{"formula": "TaVB4", "sg": "P6/mmm", "case": "(11-20) surface, 7.6 Å film", "xc": "optPBE-vdW", "work function [eV]": 5.12}
{"formula": "rhombohedral Cd2 Mg1 Te7 Zn4", "sg": "R3m, No. 160", "case": "neutral antisite magnesium on the zinc sublattice (site 1 of 4), 42-atom cell, μi = μi(pure element)", "xc": "r²SCAN+D3(BJ)-ATM+SOC", "remark": "doubtful: it includes the strain energy of another functional's geometry", "formation energy [eV]": -1.06}
{"formula": "tetragonal Hf1 In2", "sg": "P4/mmm, No. 123", "case": "neutral interstitial hafnium, 24-atom supercell, Hf-rich conditions", "xc": "r²SCAN+D3(BJ)", "formation energy [eV]": 0.57}
{"formula": "monoclinic Al6 As1 N1 P4", "sg": "Pm, No. 6", "case": "neutral aluminum vacancy defect (site 2 of 6), 24-atom cell, μi = μi(pure element)", "xc": "r2SCAN", "formation energy [eV]": 4.18}
{"formula": "tetragonal Ag2 Ge1 Te4 Zn1", "sg": "I4̄, No. 82", "case": "gallium incorporated on the germanium sublattice, sublattice concentration 1/4", "xc": "PBEsol", "substitution energy [eV]": -0.52}
{"formula": "orthorhombic Nb12 Sb3 Ta1", "sg": "Pmmm, No. 47", "case": "neutral antisite antimony on the niobium sublattice (site 2 of 5), 32-atom cell, μi = μi(pure element)", "xc": "PBEsol", "formation energy [eV]": 1.81}
{"formula": "CaSn2Te3", "sg": "P-3m1", "case": "(11-20) surface, 4.5 Å film", "xc": "PBEsol", "electron affinity [eV]": 3.14}
{"formula": "trigonal Al1 Mo1 N2", "sg": "P3m1, No. 156", "xc": "r2SCAN", "density of states within about 0.4 eV of the Fermi level [states/eV per atom]": 0.612}
{"formula": "monoclinic As1 S5 Zr4", "sg": "C2/m, No. 12", "xc": "PBEsol", "calculated band gap [eV]": 0.00}
{"formula": "rhombohedral Cd1 In1 Sb1 Se1", "sg": "R3m, No. 160", "case": "(112̄0) face, 13.4 Å thick film", "xc": "PBEsol", "surface energy [J/m²]": 0.33}
{"formula": "orthorhombic ordered La₂TiN₂Te₀.₅S₁.₅", "sg": "Amm2, No. 38", "xc": "HSE06", "mean distance from Te to its nearest neighbour [Å]": 3.163}
{"formula": "monoclinic Al1 Ga2 N3 Zr6", "sg": "C2/m, No. 12", "xc": "r2SCAN", "volume [Å³ per atom]": 16.2}
{"formula": "paramontroseite vanadium dioxide", "case": "ruthenium incorporated on the vanadium sublattice, Ru doping level: 25%", "xc": "PBEsol+U+SOC", "density of states within about 0.4 eV of the Fermi level [states/eV per atom]": 0.387, "net spin moment of the cell [μB]": 2.956, "largest spin moment on one atom [μB]": 1.162, "largest orbital moment on one atom, in size [μB]": 0.051}
{"formula": "tetragonal Cu2 Mn1 Ni1", "sg": "I4/mmm, No. 139", "xc": "PBEsol", "magnetic moment [μB per atom]": 1.02}
{"formula": "wolframite-type nickel molybdate", "sg": "P2/c, No. 13", "case": "tellurium incorporated on the molybdenum sublattice, sublattice concentration 1/4", "xc": "PBEsol+DMFT", "remark": "not the ground state", "largest lasting moment of a d shell in the paramagnet [μB]": 1.831, "largest instantaneous moment of a d shell [μB]": 1.882}
{"formula": "orthorhombic Ga3 N2 P1", "sg": "Cmc2₁, No. 36", "case": "(010) face, 8.8 Å thick film", "xc": "MACE-MPA-0 (machine-learned potential)", "surface energy [J/m²]": 0.77}